First-principles data

Compound, Symmetry, Functional, Result
Tl3UBr2Cl6, C2/m, r2SCAN+rVV10, density-of-states mass of conduction electrons 7.5 m₀; effective DOS Nc (T = 300 K) 5.1e+20 cm⁻³; energy separation to the next conduction band of the same spin 0.00 eV; E_CBM(opposite spin) − E_CBM 0.27 eV; mh* 1.8 m₀; density of states effective mass of holes 2.3 m₀
NaZr2TiF11, C2/m, r2SCAN+U, density-of-states mass of conduction electrons 7.4 m₀; effective DOS Nc (T = 300 K) 5e+20 cm⁻³; energy separation to the next conduction band of the same spin 0.16 eV; E_CBM(opposite spin) − E_CBM 0.05 eV; mh* 14 m₀; density of states effective mass of holes 7.6 m₀
monoclinic YRbSi2O6, "C2/c, #15", DFT (r2SCAN), density-of-states mass of conduction electrons 0.55 m₀; effective DOS Nc (T = 300 K) 1e+19 cm⁻³; splitting between the lowest and second-lowest conduction bands 0.87 eV; mh* 7.0 m₀; density of states effective mass of holes 11 m₀; effective density of states at the valence band edge at 300 K 9.2e+20 cm⁻³
orthorhombic Ti2Ca3O7, "Imm2, #44", DFT (r2SCAN), density-of-states mass of conduction electrons 2.3 m₀; effective DOS Nc (T = 300 K) 8.5e+19 cm⁻³; splitting between the lowest and second-lowest conduction bands 0.03 eV; mh* 1.7 m₀; density of states effective mass of holes 2.8 m₀; effective density of states at the valence band edge at 300 K 1.2e+20 cm⁻³
triclinic CoV3Sb2P6O24, "P1, #1", r2SCAN+U, density-of-states mass of conduction electrons 14 m₀; effective DOS Nc (T = 300 K) 1.3e+21 cm⁻³; energy separation to the next conduction band of the same spin 0.04 eV; E_CBM(opposite spin) − E_CBM 1.02 eV; mh* 7.4 m₀; density of states effective mass of holes 3.4 m₀
Cu2GeSe2S, Cmc21, DFT (r2SCAN), density-of-states mass of conduction electrons 0.090 m₀; effective DOS Nc (T = 300 K) 6.8e+17 cm⁻³; splitting between the lowest and second-lowest conduction bands 0.64 eV; mh* 1.3 m₀; density of states effective mass of holes 2.4 m₀; effective density of states at the valence band edge at 300 K 9.4e+19 cm⁻³
monoclinic HfRbCsSe3, "C2/c, #15", r2SCAN+rVV10, density-of-states mass of conduction electrons 2.8 m₀; effective DOS Nc (T = 300 K) 1.1e+20 cm⁻³; splitting between the lowest and second-lowest conduction bands 0.25 eV; mh* 1.4 m₀; density of states effective mass of holes 2.2 m₀; effective density of states at the valence band edge at 300 K 8.3e+19 cm⁻³
cubic IrNiSr2O6, -, r2SCAN+U, density-of-states mass of conduction electrons 4.9 m₀; effective DOS Nc (T = 300 K) 2.8e+20 cm⁻³; energy separation to the next conduction band of the same spin 0.00 eV; mh* 2.0 m₀; density of states effective mass of holes 3.7 m₀; effective density of states at the valence band edge at 300 K 1.8e+20 cm⁻³
monoclinic C10H20N2O8, "Pc, #7", r2SCAN+rVV10, density-of-states mass of conduction electrons 8.5 m₀; effective DOS Nc (T = 300 K) 6.2e+20 cm⁻³; splitting between the lowest and second-lowest conduction bands 0.00 eV; mh* 15 m₀; density of states effective mass of holes 11 m₀; effective density of states at the valence band edge at 300 K 8.6e+20 cm⁻³
triclinic V4O7F5, "P1, #1", r2SCAN+U, density-of-states mass of conduction electrons 6.8 m₀; effective DOS Nc (T = 300 K) 4.5e+20 cm⁻³; energy separation to the next conduction band of the same spin 0.05 eV; density of states effective mass of holes 25 m₀; effective density of states at the valence band edge at 300 K 3.1e+21 cm⁻³; E(VB) − E(VB−1) in the spin channel of the valence-band maximum 1.46 eV
cubic NiGdLiGe, "F-43m, #216", DFT (r2SCAN), density-of-states mass of conduction electrons 3.1 m₀; effective DOS Nc (T = 300 K) 1.3e+20 cm⁻³; energy separation to the next conduction band of the same spin 0.82 eV; mh* 0.40 m₀; density of states effective mass of holes 1.8 m₀; effective density of states at the valence band edge at 300 K 6.2e+19 cm⁻³
monoclinic GaBeTlBr4, "P21/m, #11", r2SCAN+rVV10, density-of-states mass of conduction electrons 0.90 m₀; effective DOS Nc (T = 300 K) 2.1e+19 cm⁻³; splitting between the lowest and second-lowest conduction bands 0.14 eV; mh* 1.3 m₀; density of states effective mass of holes 1.7 m₀; effective density of states at the valence band edge at 300 K 5.7e+19 cm⁻³
orthorhombic Tl2B2S5, "Cmcm, #63", r2SCAN+rVV10, density-of-states mass of conduction electrons 1.6 m₀; effective DOS Nc (T = 300 K) 4.9e+19 cm⁻³; splitting between the lowest and second-lowest conduction bands 0.29 eV; mh* 1.2 m₀; density of states effective mass of holes 2.1 m₀; effective density of states at the valence band edge at 300 K 7.8e+19 cm⁻³
C4H12BKO12Sr, P1, r2SCAN+rVV10, density-of-states mass of conduction electrons 5.3 m₀; effective DOS Nc (T = 300 K) 3.1e+20 cm⁻³; splitting between the lowest and second-lowest conduction bands 0.52 eV; mh* 11 m₀; density of states effective mass of holes 10 m₀; effective density of states at the valence band edge at 300 K 8.5e+20 cm⁻³
ScInTeO6, P-31c, DFT (r2SCAN), density-of-states mass of conduction electrons 0.37 m₀; effective DOS Nc (T = 300 K) 5.6e+18 cm⁻³; splitting between the lowest and second-lowest conduction bands 1.35 eV; mh* 5.5 m₀; density of states effective mass of holes 17 m₀; effective density of states at the valence band edge at 300 K 1.8e+21 cm⁻³
Dy3NiGaSe7, P63, DFT (r2SCAN), density-of-states mass of conduction electrons 5.1 m₀; effective DOS Nc (T = 300 K) 2.9e+20 cm⁻³; energy separation to the next conduction band of the same spin 0.00 eV; mh* 2.3 m₀; density of states effective mass of holes 2.7 m₀; effective density of states at the valence band edge at 300 K 1.1e+20 cm⁻³
monoclinic SnLaF7, "P21/c, #14", DFT (r2SCAN), density-of-states mass of conduction electrons 0.94 m₀; effective DOS Nc (T = 300 K) 2.3e+19 cm⁻³; splitting between the lowest and second-lowest conduction bands 0.38 eV; mh* 20 m₀; density of states effective mass of holes 17 m₀; effective density of states at the valence band edge at 300 K 1.8e+21 cm⁻³
monoclinic C3H11AlOSi, "C2/c, #15", r2SCAN+rVV10, density-of-states mass of conduction electrons 1.1 m₀; effective DOS Nc (T = 300 K) 2.7e+19 cm⁻³; splitting between the lowest and second-lowest conduction bands 0.47 eV; mh* 5.4 m₀; density of states effective mass of holes 9.2 m₀; effective density of states at the valence band edge at 300 K 7e+20 cm⁻³
monoclinic CsH5P2O6, "C2/c, #15", DFT (r2SCAN), density-of-states mass of conduction electrons 1.9 m₀; effective DOS Nc (T = 300 K) 6.4e+19 cm⁻³; splitting between the lowest and second-lowest conduction bands 0.29 eV; mh* 8.0 m₀; density of states effective mass of holes 9.4 m₀; effective density of states at the valence band edge at 300 K 7.3e+20 cm⁻³
C20H30N2O6P2, P-1, r2SCAN+rVV10, density-of-states mass of conduction electrons 13 m₀; effective DOS Nc (T = 300 K) 1.2e+21 cm⁻³; splitting between the lowest and second-lowest conduction bands 0.41 eV; mh* 6.3 m₀; density of states effective mass of holes 10 m₀; effective density of states at the valence band edge at 300 K 8.3e+20 cm⁻³
monoclinic BiLaO4, "P21/c, #14", DFT (r2SCAN), density-of-states mass of conduction electrons 0.60 m₀; effective DOS Nc (T = 300 K) 1.2e+19 cm⁻³; splitting between the lowest and second-lowest conduction bands 1.23 eV; mh* 3.5 m₀; density of states effective mass of holes 4.7 m₀; effective density of states at the valence band edge at 300 K 2.6e+20 cm⁻³
orthorhombic BaAsF5, "Pbcm, #57", DFT (r2SCAN), density-of-states mass of conduction electrons 1.4 m₀; effective DOS Nc (T = 300 K) 4.4e+19 cm⁻³; splitting between the lowest and second-lowest conduction bands 0.11 eV; mh* 3.5 m₀; density of states effective mass of holes 3.6 m₀; effective density of states at the valence band edge at 300 K 1.7e+20 cm⁻³
monoclinic TaSrCsO4, "P21/m, #11", DFT (r2SCAN), density-of-states mass of conduction electrons 0.54 m₀; effective DOS Nc (T = 300 K) 1e+19 cm⁻³; splitting between the lowest and second-lowest conduction bands 1.11 eV; mh* 5.9 m₀; density of states effective mass of holes 11 m₀; effective density of states at the valence band edge at 300 K 9.1e+20 cm⁻³
C14H20N2O3S, P-1, r2SCAN+rVV10, density-of-states mass of conduction electrons 14 m₀; effective DOS Nc (T = 300 K) 1.3e+21 cm⁻³; splitting between the lowest and second-lowest conduction bands 0.00 eV; mh* 29 m₀; density of states effective mass of holes 12 m₀; effective density of states at the valence band edge at 300 K 1.1e+21 cm⁻³
trigonal TlCrSe2O8, "P-3, #147", DFT (r2SCAN), density-of-states mass of conduction electrons 4.2 m₀; effective DOS Nc (T = 300 K) 2.2e+20 cm⁻³; energy separation to the next conduction band of the same spin 0.02 eV; mh* 21 m₀; density of states effective mass of holes 12 m₀; effective density of states at the valence band edge at 300 K 1e+21 cm⁻³
monoclinic BiF5, "C2/c, #15", r2SCAN+rVV10, density-of-states mass of conduction electrons 0.93 m₀; effective DOS Nc (T = 300 K) 2.3e+19 cm⁻³; splitting between the lowest and second-lowest conduction bands 1.28 eV; mh* 21 m₀; density of states effective mass of holes 26 m₀; effective density of states at the valence band edge at 300 K 3.3e+21 cm⁻³
orthorhombic AlZn2O2N, "Cmc21, #36", DFT (r2SCAN), density-of-states mass of conduction electrons 0.28 m₀; effective DOS Nc (T = 300 K) 3.7e+18 cm⁻³; splitting between the lowest and second-lowest conduction bands 4.02 eV; mh* 1.5 m₀; density of states effective mass of holes 2.7 m₀; effective density of states at the valence band edge at 300 K 1.1e+20 cm⁻³
GdMnO3, Pnma, r2SCAN+U, density-of-states mass of conduction electrons 2.1 m₀; effective DOS Nc (T = 300 K) 7.6e+19 cm⁻³; energy separation to the next conduction band of the same spin 0.69 eV; E_CBM(opposite spin) − E_CBM 1.94 eV; mh* 2.7 m₀; density of states effective mass of holes 2.8 m₀
monoclinic C2H8CoMoN2O4, "P21/c, #14", r2SCAN+rVV10, density-of-states mass of conduction electrons 14 m₀; effective DOS Nc (T = 300 K) 1.3e+21 cm⁻³; energy separation to the next conduction band of the same spin 0.00 eV; E_CBM(opposite spin) − E_CBM 0.70 eV; mh* 15 m₀; in-plane hole effective mass 10 m₀
Ag4AlF7, C2/m, DFT (r2SCAN), density-of-states mass of conduction electrons 0.53 m₀; effective DOS Nc (T = 300 K) 9.5e+18 cm⁻³; splitting between the lowest and second-lowest conduction bands 2.27 eV; mh* 5.1 m₀; density of states effective mass of holes 15 m₀; effective density of states at the valence band edge at 300 K 1.4e+21 cm⁻³
SrGeRuO6, P-31c, DFT (r2SCAN), density-of-states mass of conduction electrons 10 m₀; effective DOS Nc (T = 300 K) 7.9e+20 cm⁻³; energy separation to the next conduction band of the same spin 0.03 eV; mh* 7.4 m₀; density of states effective mass of holes 9.0 m₀; effective density of states at the valence band edge at 300 K 6.8e+20 cm⁻³
rhombohedral MnP2S6, "R3, #146", r2SCAN+rVV10, density-of-states mass of conduction electrons 4.8 m₀; effective DOS Nc (T = 300 K) 2.6e+20 cm⁻³; energy separation to the next conduction band of the same spin 0.18 eV; E_CBM(opposite spin) − E_CBM 0.70 eV; mh* 1.7 m₀; density of states effective mass of holes 4.7 m₀